formula & symmetry & method & bulk elastic modulus [GPa] \\
\hline
NbCr₄C₃ & R3̄m, #166 & DFT (r2SCAN) & 154 \\
Co₃Al₄ & R3̄m, #166 & DFT (r2SCAN) & 135 \\
BaCoZnAs₂ & Imma, #74 & DFT (r2SCAN) & 54 \\
PrH3 & C2/m & DFT (PBEsol) & 84 \\
L12 TiCo₃ & - & DFT (r2SCAN) & 201 \\
Th₂ZrNbSb₂ & Immm, #71 & DFT (PBEsol) & 110 \\
BaHfSe₃ & Pnma, #62 & r2SCAN+rVV10 & 51 \\
Nb₄Mn₆CoSi & P3̄m1, #164 & DFT (PBEsol) & 261 \\
Na₄PbO₄ & Cmcm, #63 & DFT (r2SCAN) & 56 \\
ZrBe₁₂ & I4/mmm, #139 & DFT (r2SCAN) & 128 \\
BiInTeSe & R3̄m, #166 & r2SCAN+rVV10 & 39 \\
ordered W₀.₅Mo₀.₅Fe & R3m, #160 & DFT (PBEsol) & 289 \\
Sc₂Mo₃Mn₄Ga₃C₆ & P6̄2m, #189 & DFT (r2SCAN) & 159 \\
ScAlCO & P6₃mc, #186 & DFT (r2SCAN) & 185 \\
Cs2IF & P4/nmm & DFT (r2SCAN) & 12 \\
BaCo₄F₁₂ & C2/m, #12 & r2SCAN+U & 79 \\